CuNiCo₄Se₈ [F4̄3m] | r²SCAN | ⟨V_Bader⟩(Cu): 14.4 Å3 | ⟨V_Bader⟩(Ni): 14.2 Å3 | ⟨V_Bader⟩(Co): 10.2 Å3 | ⟨V_Bader⟩(Se): 21.6 Å3
La2Mg4CoPt [Amm2] | r²SCAN | ⟨V_Bader⟩(La): 26.9 Å3 | ⟨V_Bader⟩(Mg): 12.6 Å3 | ⟨V_Bader⟩(Co): 39.8 Å3 | ⟨V_Bader⟩(Pt): 43.1 Å3
Sr₂InSn₄ [P2₁/m] | r²SCAN | ⟨V_Bader⟩(Sr): 21.6 Å3 | ⟨V_Bader⟩(In): 31.1 Å3 | ⟨V_Bader⟩(Sn): 35.6 Å3
CaAl2Si2-type BaMg2As2 [P-3m1] | r2SCAN+rVV10 | ⟨V_Bader⟩(Ba): 27.9 Å3 | ⟨V_Bader⟩(Mg): 7.2 Å3 | ⟨V_Bader⟩(As): 45.6 Å3
Sr₂Pt₂Zn [C2/c] | r²SCAN | ⟨V_Bader⟩(Sr): 19.4 Å3 | ⟨V_Bader⟩(Pt): 29.5 Å3 | ⟨V_Bader⟩(Zn): 19.9 Å3
Zr₃Ru₄In [R3̄m] | r²SCAN | ⟨V_Bader⟩(Zr): 12.8 Å3 | ⟨V_Bader⟩(Ru): 20.4 Å3 | ⟨V_Bader⟩(In): 16.2 Å3
La₂Rh₃Cu₇ [P2/m] | r²SCAN | ⟨V_Bader⟩(La): 20.4 Å3 | ⟨V_Bader⟩(Rh): 19.0 Å3 | ⟨V_Bader⟩(Cu): 13.2 Å3
LaMg15 [P-6m2] | r²SCAN | ⟨V_Bader⟩(La): 52.9 Å3 | ⟨V_Bader⟩(Mg): 22.2 Å3
Y₆InAs₂Se₃ [C2/m] | r2SCAN+rVV10 | ⟨V_Bader⟩(Y): 16.2 Å3 | ⟨V_Bader⟩(In): 38.0 Å3 | ⟨V_Bader⟩(As): 33.4 Å3 | ⟨V_Bader⟩(Se): 32.7 Å3
AgZn6Al3 [P-3m1] | r²SCAN | ⟨V_Bader⟩(Ag): 16.9 Å3 | ⟨V_Bader⟩(Zn): 15.8 Å3 | ⟨V_Bader⟩(Al): 13.4 Å3
KMn3FeO8 [Cm] | r2SCAN+U | ⟨V_Bader⟩(K): 17.3 Å3 | ⟨V_Bader⟩(Mn): 6.7 Å3 | ⟨V_Bader⟩(Fe): 7.4 Å3 | ⟨V_Bader⟩(O): 11.9 Å3
Ta2Se3 [C2/m] | r2SCAN+rVV10 | ⟨V_Bader⟩(Ta): 14.7 Å3 | ⟨V_Bader⟩(Se): 27.3 Å3
TiRhSn [Cm] | r²SCAN | ⟨V_Bader⟩(Ti): 11.2 Å3 | ⟨V_Bader⟩(Rh): 22.3 Å3 | ⟨V_Bader⟩(Sn): 22.0 Å3
ThSc3Ru4 [R-3m] | r²SCAN | ⟨V_Bader⟩(Th): 20.0 Å3 | ⟨V_Bader⟩(Sc): 10.2 Å3 | ⟨V_Bader⟩(Ru): 22.5 Å3
TiAgAl [Imma] | r²SCAN | ⟨V_Bader⟩(Ti): 13.5 Å3 | ⟨V_Bader⟩(Ag): 23.4 Å3 | ⟨V_Bader⟩(Al): 13.3 Å3
RbPbVO₅ [C2/c] | r²SCAN | ⟨V_Bader⟩(Rb): 23.6 Å3 | ⟨V_Bader⟩(Pb): 14.4 Å3 | ⟨V_Bader⟩(V): 7.7 Å3 | ⟨V_Bader⟩(O): 16.2 Å3
Ti₅NbMn₆ [Immm] | r²SCAN | ⟨V_Bader⟩(Ti): 10.2 Å3 | ⟨V_Bader⟩(Nb): 15.2 Å3 | ⟨V_Bader⟩(Mn): 16.4 Å3
Sc4Mg3Ni [P4/mmm] | r²SCAN | ⟨V_Bader⟩(Sc): 16.8 Å3 | ⟨V_Bader⟩(Mg): 25.3 Å3 | ⟨V_Bader⟩(Ni): 28.6 Å3
Ba₂IrS [P2₁/m] | r2SCAN+rVV10 | ⟨V_Bader⟩(Ba): 28.2 Å3 | ⟨V_Bader⟩(Ir): 33.2 Å3 | ⟨V_Bader⟩(S): 34.2 Å3
Ba₂H₃At [P3̄m1] | r²SCAN | ⟨V_Bader⟩(Ba): 27.5 Å3 | ⟨V_Bader⟩(H): 13.0 Å3 | ⟨V_Bader⟩(At): 53.2 Å3
K₃Sc₂MoO₆ [C2/m] | r2SCAN+U | ⟨V_Bader⟩(K): 16.7 Å3 | ⟨V_Bader⟩(Sc): 8.5 Å3 | ⟨V_Bader⟩(Mo): 13.2 Å3 | ⟨V_Bader⟩(O): 13.9 Å3
Ru₃ZnAl₄ [P4/mmm] | r²SCAN | ⟨V_Bader⟩(Ru): 23.4 Å3 | ⟨V_Bader⟩(Zn): 15.1 Å3 | ⟨V_Bader⟩(Al): 5.7 Å3
Rb2SrYbAs2 [P-4m2] | r2SCAN+rVV10 | ⟨V_Bader⟩(Rb): 33.9 Å3 | ⟨V_Bader⟩(Sr): 21.0 Å3 | ⟨V_Bader⟩(Yb): 21.8 Å3 | ⟨V_Bader⟩(As): 53.6 Å3
MgNiPd₆ [P4/mmm] | r²SCAN | ⟨V_Bader⟩(Mg): 5.3 Å3 | ⟨V_Bader⟩(Ni): 11.2 Å3 | ⟨V_Bader⟩(Pd): 16.7 Å3